Calculated properties

compound & symmetry & system & theory & remark & result \\
\hline
PH$_{4}$I & P4/nmm, tetragonal & 2D sheet, N = 2 layers & TASK & - & ionization potential 7.0 eV \\
Pd3Ag & Pm-3m & (111) surface, 4.5 Å film & HSE06 & doubtful: it includes the strain energy of another functional's geometry & surface energy σ 1.2 J m-2 \\
PtTiS$_{4}$ & P$\bar{3}$m1, trigonal & point defect $\mathrm{Rh_{Pt}}$, 1 out of 6 & r2SCAN+D3(BJ)-ATM & - & substitutional energy 0.1 eV \\
MoNb$_{2}$ & I4/mmm, tetragonal & (1 0 0) surface, 8.0 Å thick film & SG4 & - & D(E) averaged from about 0.2 eV below to about 0.2 eV above E$_{F}$ 1.041 states/eV per atom \\
Mn$_{2}$B & Fddd, orthorhombic & (0 1 0) surface, 5.3 Å thick film & r2SCAN+rVV10 & doubtful: the run may have ended in a false, metastable or unconverged electronic or spin state & D(E) averaged from about 0.2 eV below to about 0.2 eV above E$_{F}$ 0.542 states/eV per atom; spin polarisation in the vicinity of the Fermi level 32.24 %; maximum atom-resolved spin moment 3.687 μB \\
VW$_{3}$S$_{5}$Se$_{3}$ & P3m1, trigonal & neutral point defect $\mathrm{Vac_{W}}$ (site 2 of 3), calculated in a cell of 36 atoms & HSE06+D3(BJ) & - & net spin magnetic moment per cell 3.001 μB; maximum atom-resolved spin moment 1.115 μB \\
Cs$_{2}$SCl$_{4}$Br$_{2}$ & I4/mmm, tetragonal & (1 0 0) surface, 11.1 Å thick film & r2SCAN & - & EA 4.4 eV \\
Ti4Mo3 & C2/m & - & LDA & - & D(E) averaged from about 0.2 eV below to about 0.2 eV above E$_{F}$ 1.336 states/eV per atom \\
GaIn$_{7}$As$_{4}$Sb$_{4}$ & Pm, monoclinic & point defect $\mathrm{Te_{As}}$ (site 4 of 4), 1 out of 8 & PBEsol & doubtful & substitutional energy 0.0 eV \\
Ni$_{4}$Co$_{2}$Fe & R3m, rhombohedral & - & PBEsol+DMFT & - & largest persistent d-electron local moment in the paramagnet 1.943 μB; largest instantaneous d-shell moment m$_{inst}$ 2.447 μB \\
Cu$_{3}$Ag$_{2}$Co$_{3}$ & P3m1, trigonal & point defect $\mathrm{Pt_{Cu}}$ (site 2 of 3), 8.33% Pt-doped & PBEsol & - & D(E) averaged from about 0.4 eV below to about 0.4 eV above E$_{F}$ 0.741 states/eV per atom; spin polarisation in the vicinity of the Fermi level -50.83 %; net spin magnetic moment per cell 19.19 μB; maximum atom-resolved spin moment 1.661 μB \\
Rh$_{4}$TiCa$_{2}$As$_{3}$ & P$\bar{4}$m2, tetragonal & - & r2SCAN & - & cell parameter a 4.049 angstrom; lattice parameter c 10.78 angstrom \\
CaPt2In & P63/mmc & (10-10) surface, 7.9 Å film & rev-vdW-DF2 & doubtful & D(E) averaged from about 0.2 eV below to about 0.2 eV above E$_{F}$ 0.467 states/eV per atom \\
HfTaV2S8 & P2/m & - & HSE06+D3(BJ) & - & computed bandgap energy 0.0 eV \\
ordered Cs$_{0.8}$K$_{0.2}$Au & P4/mmm, tetragonal & (1 1 0) surface, 11.7 Å thick film & PBEsol & - & surface energy σ 0.2 J m-2 \\
ZrHfC & P3m1, trigonal & (11$\bar{2}$0) surface, 8.2 Å thick film & r2SCAN & - & average nearest-neighbour interatomic distance 2.191 angstrom; slab thickness between the outermost nuclei 6.523 angstrom; shortest interatomic distance d$_{min}$ 2.116 angstrom \\